Simulation summary

amorphous In-Ga oxide (In:Ga = 1:1), 36 Ga atoms, defect-free, quenched sample 7; r2SCAN with semicore states (remark: such values missed their lab check; a learned potential made the glass); mean size of the quadrupole coupling C_Q of ⁷¹Ga (over all): 18.5 MHz; mean size of the quadrupole coupling C_Q of ⁷¹Ga (over the 25 bonded to 4 O): 18.0 MHz; mean size of the quadrupole coupling C_Q of ⁷¹Ga (over the 11 bonded to 5 O): 19.5 MHz